HfZrCSe (P-6m2) / r2SCAN meta-GGA / average atomic basin volume of hafnium from Bader analysis: 12.7 Å³ / average atomic basin volume of zirconium from Bader analysis: 13.1 Å³ / average atomic basin volume of carbon from Bader analysis: 15.1 Å³ / average atomic basin volume of selenium from Bader analysis: 23.7 Å³
Ge2NpO8Rb3 (C2/m) / r2SCAN meta-GGA / Np local moment: 1.80 Bohr magnetons
Na4Cr3VO8 (R-3m) / r2SCAN+U / dNN(Cr–O): 2.02 Å / dNN(V–O): 2.04 Å / dNN(Na–O): 2.34 Å
magnesium ruthenium aluminum phosphide (Mg2Ru5AlP2) (P4/mbm) / r2SCAN meta-GGA / absolute value of the nuclear quadrupole coupling constant of aluminum: 3.97 MHz / max. NQR freq. (Al): 1.19 MHz / electric field gradient Vzz at P: 1.54 ×10²¹ V/m² / η of the EFG at P: 0.41
CaCu9Ge4 (I4/mcm) / r2SCAN meta-GGA / volume: 14.1 Å³/atom
intermetallic V2Pt (Fmmm) / r2SCAN meta-GGA / calculated density: 11.7 g/cm3
sodium cadmium ruthenium oxide (Na3Cd2RuO6) (C2/m) / r2SCAN meta-GGA / number of 4d electrons per cadmium atom in filled states: 9.9 / cadmium 4d band centre (filled states only, valence band top at zero): -6.81 eV / number of 4d electrons per ruthenium atom in filled states: 5.5 / ruthenium 4d band centre (filled states only, valence band top at zero): -3.88 eV / number of 2p electrons per oxygen atom in filled states: 5.1 / oxygen 2p band centre (filled states only, valence band top at zero): -2.34 eV
Sc6P2S (P21/c) / r2SCAN meta-GGA / second-order elastic constant C11: 120 GPa / second-order elastic constant C12: 66.3 GPa / second-order elastic constant C13: 34.6 GPa / second-order elastic constant C22: 168 GPa / second-order elastic constant C23: 63.2 GPa / second-order elastic constant C33: 143 GPa